{"compound": "B1 cerium monotelluride", "system": "(001) plane strained biaxially by +1.5%", "method": "PBE", "total magnetic moment per atom [μB/atom]": 0.52}
{"compound": "VTiNb2Se8", "space_group": "C2/m, no. 12", "system": "(001) plane strained biaxially by -0.75%", "method": "r2SCAN", "total magnetic moment per atom [μB/atom]": 0.22}
{"compound": "NiMn2Li3O6", "space_group": "C2/m, no. 12", "method": "PBE+U", "total magnetic moment per atom [μB/atom]": 0.00}
{"compound": "NiPt2Fe", "space_group": "P4/mmm, no. 123", "system": "uniaxial strain ε = -1% along [001]", "method": "revPBE", "total magnetic moment per atom [μB/atom]": 1.18}
{"compound": "CrCdK2F7", "space_group": "Imma, no. 74", "method": "PBE+U", "total magnetic moment per atom [μB/atom]": 0.27}
{"compound": "Fe6Cd4O13", "space_group": "Fmm2, no. 42", "method": "PBE+U", "total magnetic moment per atom [μB/atom]": 0.00}
{"compound": "Hf2ZrVO8", "space_group": "Cmmm", "system": "-3.6% biaxial strain in the (001) plane, other dimensions held", "method": "SCAN", "total magnetic moment per atom [μB/atom]": 0.08}
{"compound": "FeVC", "space_group": "P3m1, no. 156", "system": "uniaxially strained by +1.6% along [0001], zero transverse strain", "method": "revPBE", "total magnetic moment per atom [μB/atom]": 0.47}
{"compound": "Fe2OSeI2", "space_group": "P4mm, no. 99", "method": "rev-vdW-DF2", "total magnetic moment per atom [μB/atom]": 0.67}
{"compound": "V2CuS4", "space_group": "Fd-3m, no. 227", "system": "under 6 GPa pressure", "method": "HSEsol", "total magnetic moment per atom [μB/atom]": 0.43}
{"compound": "NbFeCaBaO6", "space_group": "F-43m, no. 216", "method": "PBE", "remark": "doubtful", "total magnetic moment per atom [μB/atom]": 0.49}
{"compound": "Mn4NaF13", "space_group": "I-4, no. 82", "method": "PBE+U", "total magnetic moment per atom [μB/atom]": 0.89}
{"compound": "manganese phosphorus triselenide (MnPSe3)", "space_group": "R-3, no. 148", "method": "rev-vdW-DF2", "total magnetic moment per atom [μB/atom]": 0.00}
{"compound": "CrTiAg2O4", "space_group": "Imma, no. 74", "method": "PBE+U", "total magnetic moment per atom [μB/atom]": 0.00}
{"compound": "V3MnLi2O8", "space_group": "R3m, no. 160", "system": "2 GPa, relaxed from R3m", "method": "AM05", "total magnetic moment per atom [μB/atom]": 0.56}
{"compound": "NaCoCrO4", "space_group": "Pmmn", "method": "PBE+U", "total magnetic moment per atom [μB/atom]": 0.29}
{"compound": "NiCoO4", "system": "ultrathin sheet, ε = +2% along the shortest lattice translation, zero transverse strain", "method": "PBEsol", "total magnetic moment per atom [μB/atom]": 0.17}
{"compound": "FeSrCsO3", "space_group": "Cmce, no. 64", "method": "r2SCAN", "total magnetic moment per atom [μB/atom]": 0.00}
{"compound": "LaFe4Sb12", "space_group": "Im-3", "system": "+2.25% biaxial strain in the (111) plane, other dimensions held", "method": "PBEsol", "total magnetic moment per atom [μB/atom]": 0.06}
{"compound": "FeBi2AlO6", "space_group": "R3, no. 146", "system": "constrained to the ScBi2FeO6 lattice", "method": "PBEsol", "total magnetic moment per atom [μB/atom]": 0.50}
{"compound": "NiCa2F6", "space_group": "Cmce, no. 64", "method": "r2SCAN", "total magnetic moment per atom [μB/atom]": 0.22}
{"compound": "manganese metavanadate (MnV2O6)", "space_group": "C2/m, no. 12", "system": "under 16 GPa pressure", "method": "PBE", "total magnetic moment per atom [μB/atom]": 0.55}
{"compound": "PdPtCo2", "space_group": "Cmmm, no. 65", "system": "uniaxial strain ε = +1% along [001]", "method": "PBE", "total magnetic moment per atom [μB/atom]": 1.13}
{"compound": "NaFeSe2O8", "space_group": "C2/m", "method": "PBE+U", "total magnetic moment per atom [μB/atom]": 0.42}